Calculated properties

r²SCAN+D4 run on triclinic Cl4 O3 S2 (#1) finished: heat of formation = -0.7 eV/atom
r²SCAN+U run on Sr2CoCrO5 (Pmc21) finished: average volume per atom = 13 Å3/atom
r²SCAN+rVV10 run on monoclinic B1 C1 Ca2 N1 (#8) finished: mass per unit volume = 2.73 g/cm³, signed distance to the hull of all other phases (positive above) = -33 meV per atom, cohesive energy of the solid = 5.47 eV/atom
r²SCAN+U run on rhombohedral lead manganese tungsten oxide (Pb2MnWO6) (#146) finished: mass per unit volume = 9.23 g/cm³, signed distance to the hull of all other phases (positive above) = 2 meV per atom
r2SCAN meta-GGA run on rhombohedral Li-Tl-Pb compound Li8TlPb (#166), spin-paired calculation finished: heat of formation = -0.3 eV/atom
r2SCAN meta-GGA run on trigonal Co-Os-Be compound CoOsBe4 (#150) finished: mass per unit volume = 7.95 g/cm³, signed distance to the hull of all other phases (positive above) = 321 meV per atom, cohesive energy of the solid = 4.63 eV/atom, density of states at the Fermi energy = 0.30 per eV per atom
HSE06 hybrid DFT run on cubic cesium bismuth fluoride (Cs3BiF6) (#225) finished: calculated bandgap energy = 5.8 eV
r2SCAN meta-GGA run on tetragonal scandium niobium germanide (ScNbGe) (#129) finished: magnetization M = 0.2 μB/atom